First-principles data

At the HSE level, TaW₄ [R3̄m] (biaxially strained by +2% in the (112̄0) plane, cell otherwise fixed) (remark: without LO-TO splitting) shows a highest phonon wavenumber at q = 0 (without LO–TO splitting) of 196 cm^-1.

According to MACE-MPA-0 (machine-learned potential), Ca₂Cl₃O₂ [C2/m] (under uniaxial strain of -1% in the [100] direction) (remark: doubtful: it relaxed to a cell whose proportions differ from the given one's by over 8%) has a lowest zone-center optical phonon frequency (negative if imaginary) of 80.61 cm^-1.